Simulation summary

Q: What does GW (G0W0 from PBE) give for GaAlN2 [P3m1]?
A: The computed band gap is 4.28 eV.